With transition-state theory on HSE06-D3(BJ)//r²SCAN+rVV10, we obtain for the reaction O-H* + TiBr4 → O-TiBr3* + HBr on amorphous SiO<sub>2</sub> with a methylated surface, used as a model of SiOCH, having 2.8 Si-CH<sub>3</sub> and 1.4 OH per square nanometer (1.45 nm² slab cell, gas phase at 10 Pa) (remark: r2SCAN+rVV10 missed its lab check on sticking probabilities; one patch of a glass that a learned potential made; the slab may have a lower form) a log10 of the net rate per site in s⁻¹, ignoring competing reactions (150 °C) of 2.4, a log10 of the net rate per site in s⁻¹, ignoring competing reactions (250 °C) of 1.8, a log10 of the net rate per site in s⁻¹, ignoring competing reactions (350 °C) of 1.4 and a log10 of the net rate per site in s⁻¹, ignoring competing reactions (450 °C) of 1.1.